DFT results

MgLa4Zn (space group P4/mmm, #123), neutral Zn monovacancy (VZn), 24-atom cell, from the pure elements; LDA (remark: doubtful: it includes the strain energy of another functional's geometry); formation enthalpy: 1.21 eV
Cu7GaAl4 (space group P-1, #2), neutral Al monovacancy (VAl) (next to 3 Al, 8 Cu and 1 Ga), 24-atom cell, from the pure elements; LDA (remark: doubtful: it includes the strain energy of another functional's geometry); formation enthalpy: 1.20 eV
PZO (space group Imma, #74), neutral O monovacancy (VO) (site 1 of 2), 30-atom cell, from the pure elements; SOGGA (remark: doubtful: it includes the strain energy of another functional's geometry); formation enthalpy: 5.06 eV
RbBrCl2 (space group R-3m, #166), neutral Cl monovacancy (VCl), 48-atom cell, from the pure elements; PBEsol; formation enthalpy: 1.38 eV
LiBaOH (space group P4/nmm, #129), neutral Ba monovacancy (VBa), 32-atom cell, from the pure elements; r²SCAN+D3(BJ); formation enthalpy: 7.67 eV
InGa7PSb7 (space group Cm), neutral Ga vacancy (site 7 of 7), 32-atom cell, from the pure elements; PBEsol (remark: doubtful: it relaxed to a cell whose proportions differ from the given one's by over 8%); formation enthalpy: 1.81 eV
SrRuSi3 (space group I4mm, #107), neutral Ru monovacancy (VRu), 25-atom cell, from the pure elements; PET-OMat-S (machine-learned potential); formation enthalpy: 2.39 eV
In8N3As5 (space group Pmm2, #25), neutral In monovacancy (VIn) (site 2 of 5), 32-atom cell, from the pure elements; HSE06 (remark: doubtful: it includes the strain energy of another functional's geometry); formation enthalpy: 3.85 eV
InAsS3, neutral S monovacancy (VS) (next to 1 As and 2 In) in a sheet, 20-atom cell, from the pure elements; PBEsol+D3(BJ) (remark: doubtful: it includes the strain energy of another functional's geometry); formation enthalpy: 2.14 eV
ThPt4Ge12 (space group Im-3, #204), neutral native Th interstitial (Th_i), 34-atom cell, from the pure elements; PBEsol; formation enthalpy: 0.18 eV
SnSiGe2 (space group C222, #21), neutral Si monovacancy (VSi) (site 1 of 2), 24-atom cell, from the pure elements; LDA; formation enthalpy: 2.40 eV
Hf2TiNi4Si4 (space group Immm, #71), neutral Hf monovacancy (VHf), 33-atom cell, from the pure elements; MACE-MPA-0 (machine-learned potential); formation enthalpy: 3.52 eV
Sc8Ta (space group I4/mmm, #139), neutral Sc monovacancy (VSc) (next to 11 Sc and 1 Ta), 27-atom cell, Ta-rich; rev-vdW-DF2 (remark: doubtful: it includes the strain energy of another functional's geometry); formation enthalpy: 1.85 eV
YFe2BSi (space group I4mm, #107), neutral Fe monovacancy (VFe), 25-atom cell, from the pure elements; r²SCAN+rVV10 (remark: doubtful: it includes the strain energy of another functional's geometry); formation enthalpy: 2.17 eV
CaLa2O4 (space group Fd-3m, #227), neutral Ca monovacancy (VCa), 28-atom cell, from the pure elements; PBEsol; formation enthalpy: 8.89 eV
Ti2TaRu6Al3 (space group P-3m1, #164), neutral Ti-on-Al antisite defect (TiAl) (site 1 of 2), 36-atom cell, from the pure elements; r²SCAN-L (remark: doubtful: it includes the strain energy of another functional's geometry); formation enthalpy: -0.08 eV
BaMg11Zn (space group C2/m), neutral Ba vacancy, 52-atom cell, from the pure elements; optB88-vdW (remark: doubtful: it includes the strain energy of another functional's geometry); formation enthalpy: 2.68 eV
RuNi3Si8 (space group Fmmm, #69), neutral Si monovacancy (VSi) (site 1 of 2), 24-atom cell, from the pure elements; PET-OMat-S (machine-learned potential); formation enthalpy: 1.62 eV
NbIrCo2 (space group P4/mmm, #123), neutral Co monovacancy (VCo), 32-atom cell, from the pure elements; r2SCAN; formation enthalpy: 1.97 eV
RuPdSi4 (space group R-3m, #166), neutral Ru-on-Pd antisite defect (RuPd), 24-atom cell, from the pure elements; r2SCAN; formation enthalpy: 0.04 eV
V2Mn4GeSi (space group P4/mmm), neutral V-on-Ge antisite, 32-atom cell, from the pure elements; r2SCAN (remark: doubtful: it includes the strain energy of another functional's geometry); formation enthalpy: -0.32 eV
NbMoCr4 (space group F-43m, #216), neutral Mo-on-Cr antisite defect (MoCr), 24-atom cell, from the pure elements; r2SCAN; formation enthalpy: 0.25 eV
ScFe2CP (space group Cmcm, #63), neutral Fe-on-P antisite defect (FeP), 30-atom cell, from the pure elements; HSE06 (remark: doubtful: it includes the strain energy of another functional's geometry); formation enthalpy: 5.50 eV
NaBa3NbO6 (space group R-3c), neutral Nb vacancy, 44-atom cell, from the pure elements; PBEsol; formation enthalpy: 16.21 eV
InAl5As5Sb (space group Cm, #8), neutral Al monovacancy (VAl) (site 4 of 5), 36-atom cell, from the pure elements; revTPSS (remark: doubtful: it includes the strain energy of another functional's geometry); formation enthalpy: 2.85 eV
Sc3In2Al3N8 (space group P2/m, #10), neutral native N interstitial (N_i), 32-atom cell, from the pure elements; r2SCAN; formation enthalpy: 3.74 eV
ZrTi2In5 (space group I4/mmm, #139), neutral Ti monovacancy (VTi), 32-atom cell, from the pure elements; r²SCAN+SOC (remark: doubtful: it includes the strain energy of another functional's geometry); formation enthalpy: 1.10 eV
USiS (space group P4/nmm, #129), neutral Si monovacancy (VSi), 24-atom cell, from the pure elements; PET-OMat-S (machine-learned potential); formation enthalpy: 1.88 eV
Sr2CaZn3Sn4 (space group P-4m2, #115), neutral Sr monovacancy (VSr), 30-atom cell, from the pure elements; AM05 (remark: doubtful: it includes the strain energy of another functional's geometry); formation enthalpy: 3.34 eV
Rb2NaP (space group P63/mmc, #194), neutral Rb monovacancy (VRb), 32-atom cell, from the pure elements; LDA (remark: doubtful: it includes the strain energy of another functional's geometry); formation enthalpy: 1.20 eV
Au2InSn2Sb (space group R3m, #160), neutral Sb monovacancy (VSb), 24-atom cell, from the pure elements; r2SCAN; formation enthalpy: 0.12 eV
Al3NP2 (space group P3m1, #156), neutral P-on-Al antisite defect (PAl) (site 2 of 6), 36-atom cell, from the pure elements; LDA (remark: doubtful: it includes the strain energy of another functional's geometry); formation enthalpy: 2.07 eV